SnS in Pnma, (110)-oriented surface, 7.5 Å thick by WC -> surface energy per unit area 0.4 J/m²
In₂AsP in P4̄m2 by revTPSS (remark: doubtful: it includes the strain energy of another functional's geometry) -> alloy formation enthalpy from the F4̄3m parent compounds InP and InAs 5.943 meV/atom
TiPtSe₃Te in Cm, two-dimensional crystal, 2-layer stack by PBE+D3(BJ) -> nearest-neighbor distance averaged over all atoms 2.511 Å, distance between the outermost atomic planes 9.470 Å, mean interlayer d-spacing 6.049 Å
GaAl4P4As in R3m, (11-20) surface, 3.9 Å film by HSE -> calculated band gap 2.9 eV
HfTi₃ in P6₃/mmc, (0001)-oriented surface, 7.0 Å thick by PET-OMat-S (machine-learned potential) -> surface energy per unit area 1.7 J/m²
BaPbSn₂O₆ in Amm2, neutral Pb on the Sn site, 30-atom host supercell by HSE06@PBE -> calculated widest band gap in the vicinity of the Fermi level 1.785 eV, calculated electronic gap between occupied and empty levels 1.785 eV
HfSeTe in P3m1, two-dimensional crystal, 3-layer stack by rev-vdW-DF2 (remark: doubtful) -> work function φ 5.1 eV
FeB-type MnB in Pnma, (001)-oriented surface, 6.1 Å thick by vdW-DF-C09 -> mean density of states in a window of roughly ±0.2 eV centred on EF 0.790 states/eV per atom, spin polarization near the Fermi level 28.54 %, maximum spin magnetic moment on a single atom 2.283 μB
BeGa₂O₄ in P2₁/m by HSE06+D4 -> calculated band gap 4.4 eV
trigonal PtBi₂ in P31m, neutral Bi vacancy (site 2 of 3), 27-atom host supercell by GGA-PBE -> mean density of states in a window of roughly ±0.4 eV centred on EF 0.479 states/eV per atom
Pb2TeS in R-3m, (11-20) surface, 4.4 Å film by revPBE -> calculated minimum direct energy gap 1.674 eV
CrB-type SrSi in Cmcm, (001)-oriented surface, 6.1 Å thick by SevenNet-0 (machine-learned potential) -> surface energy per unit area 0.6 J/m²
W₂MoSi₆ in Fmmm, (001)-oriented surface, 20.4 Å thick by GGA-PBEsol -> mean density of states in a window of roughly ±0.2 eV centred on EF 0.305 states/eV per atom
Zr₂SSe₃ in Cm, two-dimensional crystal, 3-layer stack by DFT-LDA (remark: doubtful) -> EA 5.5 eV
LaTaO4 in Cmc21, (010) surface, 22.5 Å film by GGA-PBE -> calculated band gap 3.3 eV
SnSi₂Ge₃ in I4̄m2, (100)-oriented surface, 4.1 Å slab, dangling bonds saturated with H by r²SCAN -> film thickness t between the outermost non-hydrogen atom centers 2.144 Å, shortest distance between non-H atoms 2.368 Å
1T-PtSSe, two-dimensional crystal, 3-layer stack by optB88-vdW (remark: doubtful) -> E_vac − E_VBM 5.8 eV
Pd₆SiGe₂ in P6̄ by GGA-PBEsol -> formation energy per atom -0.6 eV atom⁻¹
LuN, (001) film, about 10 Å thick, with Sc for the outermost Lu by GGA-PBEsol -> EA 3.5 eV
trigonal Te in P3221, neutral O interstitial, under +1% of biaxial strain in the (0001) plane, 27-atom cell, from the pure elements by DFT-LDA (remark: doubtful: it includes the strain energy of another functional's geometry) -> formation energy E_f -1.0 eV
rock-salt ZrN in Fm3̄m, C-on-N substitution, 1/16 substitution by GGA-PBEsol -> unit-cell edge length a 4.559 Å, average of the 6 shortest interatomic distances from the doping site 2.269 Å, ΔV_atom/V_atom 0.491 %
WC-type WN, neutral B at an interstitial site, 36-atom simulation cell, W-rich chemical potentials by MACE-MPA-0 (machine-learned potential) -> formation energy E_f 4.8 eV
MgZnCd₄O₆ in Cm by GGA-PBEsol -> ρ 6.015 g/cc, nearest-neighbor distance averaged over all atoms 2.044 Å, unit-cell edge length a 6.076 Å, b lattice parameter 10.53 Å, lattice parameter c 5.482 Å, lattice angle β of the conventional cell 90.07 °
Ge3Si in R3m, (11-20) surface, 5.9 Å film, hydrogen-capped by HSE06@PBE -> EA 2.9 eV
Ca₃PI₃ in Pm3̄m, neutral I on the P site, 28-atom host supercell, chemical potentials taken from the elemental phases by MACE-MPA-0 (machine-learned potential) -> formation energy E_f -1.1 eV
Sc2YN3 in I4/mmm, (110) surface, 6.9 Å film by GGA-PBE -> E_vac − E_VBM 2.9 eV
MoN in P3m1, P substituting for N, 1 in 18 by DFT-LDA (remark: doubtful: it includes the strain energy of another functional's geometry) -> substitutional energy 1.7 eV
In₂GaAlSb₄ in Cm by GGA-PBE -> average volume per atom 33 Å³/atom
In2Ga3AlAs3P3 in P1 by PET-MAD-S 1.6+D3(BJ) (machine-learned potential) -> K0 69 GPa
Ti, (101̄0) thin film, ~13 Å thick, outermost Ti replaced by Ag by GGA-PBEsol -> net spin moment 0.2 Bohr magnetons per atom
Ni₃Sb₄ in C2/m, (001)-oriented surface, 10.4 Å thick by PET-OMat-S (machine-learned potential) -> surface energy per unit area 0.3 J/m²
CdZn₃Se₂STe in Cmm2 by PBE+D3(BJ) -> CBM effective mass 0.09 m_0